First-principles data

According to r2SCAN+rVV10, HBr on an a-Al2O3 surface with an OH density of 7.2 nm⁻² (coverage 0.90 per nm², reacted: split into Br (unbound) and H (on O), 1 Br-H bond opened) (remark: not checked against measurements; one small patch, and a learned potential made the glass; the surface is metastable, as it has a lower form; other products may be lower) has an energy of reactive adsorption from the gas phase, negative for exothermic adsorption of -1.45 eV.
According to HSE06-D3//r2SCAN+rVV10, H2S adsorbed on bare Si(111), with adatoms and rest atoms (2×2) (coverage 0.65 per nm², reacted: split into SH (on Si) and H (on Si), 1 S-H bond opened) (remark: the same calculation in r2SCAN+rVV10 missed its lab check; other products may be lower) has an energy of reactive adsorption from the gas phase, negative for exothermic adsorption of -2.42 eV.
According to rev-vdW-DF2//r2SCAN+rVV10, Hf(NEt2)4 adsorbed on amorphous SiO2 with 4.1 OH per nm² (coverage 0.34 per nm², reacted: HfC16H41N4 (with H from the surface, on O)) (remark: the same calculation in r2SCAN+rVV10 missed its lab check; one small patch, and a learned potential made the glass; the surface is metastable, as it has a lower form; other products may be lower) has an energy of reactive adsorption from the gas phase, negative for exothermic adsorption of -2.11 eV.
At the HSE06-D3//r2SCAN+rVV10 level, Si(nPr)Cl3 adsorbed on hydroxylated monoclinic HfO2(-111), with 2.3 terminal OH and 2.3 bridging OH per nm² (coverage 0.76 per nm², reacted: split into SiC3H7Cl2 (on Hf and O) and Cl (on Hf), 1 Si-Cl bond opened) (remark: not checked against measurements; other products may be lower) shows an energy of reactive adsorption from the gas phase, negative for exothermic adsorption of -2.79 eV.